DFT results

Formula, Symmetry, Case, measured, Theory, Remark, Result
Ni8Te, I4/mmm, -, -, GGA-PBEsol, -, mean density of states in a window of roughly ±0.2 eV centred on E_F 1.462 states/eV per atom; spin polarisation in the vicinity of the Fermi level -34.90 %; highest spin moment of any atom 0.254 μ_B
Nb2Ti2C3N, R-3m, -, -, vdW-DF3-opt2, doubtful: it includes the strain energy of another functional's geometry, formation energy per atom -1.07 eV per atom
BiMoF6, R-3, "(10-10) facet, 4.9 Å thick film", -, r²SCAN, -, net magnetic moment μ 0.38 μB per atom
InCuGe2O6, R3, "substitutional antimony on the germanium site (site 1 of 2), 1 out of 8", -, r²SCAN, doubtful: two programs disagree under PBEsol, mean density of states in a window of roughly ±0.4 eV centred on E_F 0.210 states/eV per atom
Sc2Ir5P2, P4/mmm, "neutral Ir interstitial, 36-atom cell", -, HSE, -, mean density of states in a window of roughly ±0.4 eV centred on E_F 0.240 states/eV per atom
Bi2GeO5, Cmc21, -, "Bi2GeO5 (orthorhombic, Cmc21): optical gap 3.35 eV (powder, nanostructure, from absorption edge near 370 nm, nanosheet microflowers, UV-vis diffuse reflectance)", HSE, -, calculated E_g 3.72 eV
ordered NpAs0.25P0.75, Im-3m, -, -, MACE-MPA-0 (machine-learned potential), -, V/N 19.8 A^3/atom
CuRhTi6, I4/mmm, -, -, LDA, doubtful: it includes the strain energy of another functional's geometry, formation energy per atom -0.24 eV per atom
W2Ta2SSe7, P3m1, "neutral missing tantalum atom (site 2 of 2), supercell size: 48 atoms", -, vdW-DF3-opt2, -, mean density of states in a window of roughly ±0.4 eV centred on E_F 0.321 states/eV per atom
Si3GeO8, P-4, -, -, PET-OMAD-S (machine-learned potential), -, V/N 15.3 A^3/atom
Rh2Ta, C2/m, -, -, vdW-DF2, -, mean density of states in a window of roughly ±0.4 eV centred on E_F 1.216 states/eV per atom
TiSc4N4, I4/m, "(100) facet, 3.5 Å thick film", -, HISS, -, ionization potential (IP) 2.46 eV
Hf2WTiO8, Imm2, "(010) surface, 10.1 Å film", -, HSE, -, net magnetic moment μ 0.11 μB per atom
Al5Ga2InN8, P3m1, "neutral gallium antisite on the indium site, supercell size: 64 atoms", -, SCAN0, -, calculated width of the largest electronic gap close to E_F 4.088 eV; calculated highest occupied to lowest unoccupied eigenvalue gap 4.088 eV
Nb5Ti, Cmmm, "(100) facet, 6.9 Å thick film", -, HSE, -, calculated E_g 0.00 eV
FeMn, P-6m2, -, -, GGA-PBEsol, -, cell parameter a 2.443 Å; c 3.885 Å; density 9.160 g/cm³; mean NN distance 2.401 Å; minimum distance between any two atoms 2.401 Å
Zn2HgSe3, P3m1, "substitutional iron on the zinc site (site 4 of 4), 1 out of 12", -, r2SCAN+rVV10, "doubtful: the moment doesn't fit the electron count, so bands are partly filled on this k-mesh", calculated width of the largest electronic gap close to E_F 0.282 eV; calculated highest occupied to lowest unoccupied eigenvalue gap 0.000 eV
AlY2LaC, P2/m, "substitutional zirconium on the lanthanum site, 1 out of 6", -, r2SCAN+SOC, doubtful: it includes the strain energy of another functional's geometry, substitutional energy -0.61 eV
Rh4ScLa2P3, P-4m2, "neutral native lanthanum interstitial, 30-atom supercell, referenced to the pure elements", -, LDA, doubtful: it includes the strain energy of another functional's geometry, E_form 3.07 eV
PbB2O3F2, P31m, "ultrathin sheet, 1 ML", -, HSE, -, "calculated direct gap E_g,dir 5.464 eV"
Al2Au8Y, C2/m, "(110) facet, 4.0 Å thick film", -, r²SCAN, -, mean density of states in a window of roughly ±0.2 eV centred on E_F 0.311 states/eV per atom
BiAc2Li4Rb2Sb3, Cm, -, -, GGA-PBEsol, -, K_0 25 GPa
D022 niobium trialuminide, I4/mmm, "substitutional manganese on the niobium site, 1 out of 9", -, r²SCAN, -, "cell parameter a 3.832 Å; c 8.523 Å; ⟨d_NN⟩ (dopant site, 12-fold coordination) 2.786 Å; change in cell volume per atom -0.727 %"
La6Rh2CoAu, R3, "Pt substituting for Rh (next to 1 Au and 6 La), 1 in 8", -, r²SCAN, -, substitutional energy -0.82 eV